Calculated properties

Na2LiInI4 [I4/mmm]; HISS+SOC; conduction-band effective mass 0.25 m_0
Bi2O2Se (bismuth oxyselenide) [I4/mmm]; HSE06; computed band gap 1.19 eV
barium magnesium cadmium antimonide (Ba2Mg3CdSb4) [C222]; MACE-MPA-0 (machine-learned potential); Hill shear modulus 10.94 GPa; VRH-averaged elastic modulus E 29.02 GPa; highest zone-center phonon frequency of the computed cell 258.8 cm⁻¹; alloy formation enthalpy from the I4/mmm parent compounds BaMg2Sb2 and BaCd2Sb2 -4.649 meV per atom; ν_VRH 0.326; polycrystalline P-wave velocity 2.921 km s⁻¹
MnAg2AuS4 [I-42m], +1% biaxial strain in the (001) plane; r2SCAN; lowest zone-centre optic mode frequency (negative when imaginary) -41.75 cm⁻¹
intermetallic PtAg2Cu3 [P-6m2]; MACE-MPA-0 (machine-learned potential); C44 34.39 GPa; ν_VRH 0.344; polycrystalline P-wave velocity 4.012 km s⁻¹; vt (polycrystal) 1.955 km s⁻¹; θD^el 266.4 K
In2AlP3 [P-3m1], -3% biaxial strain in the (0001) plane; r2SCAN; cell parameter a 3.669 angstrom; c-axis length 9.533 angstrom; mass density 5.224 g/cm^3; nearest-neighbor distance averaged over all atoms 2.613 angstrom; min. Al–1NN distance 2.534 angstrom; longest center-to-vertex distance in the Al coordination polyhedron 2.534 angstrom
intermetallic MoRu [Pmmn]; PET-MAD-S 1.6 (machine-learned potential); formation energy per atom 0.11 eV/atom
yttrium titanium nitride (YTi2N3) [I4/mmm]; PET-MAD-S 1.6 (machine-learned potential) (remark: without LO-TO splitting); maximum zone-center phonon frequency (no LO-TO splitting) 610 cm⁻¹
zinc-blende indium monoantimonide, +2% uniaxial strain along [110]; r2SCAN; mass density 5.526 g/cm^3; nearest-neighbor distance averaged over all atoms 2.841 angstrom; min. In–1NN distance 2.841 angstrom; longest center-to-vertex distance in the In coordination polyhedron 2.855 angstrom; mean transverse normal strain -0.527 %; vs experiment: unstrained InSb (F-43m): density 5.77 g/cm³ (300 K)
intermetallic MoCu2Au2 [P-3m1]; r2SCAN (remark: without LO-TO splitting); maximum zone-center phonon frequency (no LO-TO splitting) 238 cm⁻¹
potassium scandium iron oxide (KSc2FeO6) [R-3]; CHGNet 0.3.0+D3(BJ) (machine-learned potential) (remark: without LO-TO splitting); maximum zone-center phonon frequency (no LO-TO splitting) 728 cm⁻¹
GaSbO4 (gallium antimonate) [P21/c]; HSE06+BSE; refractive index n at 589 nm with electron-hole interaction 2.072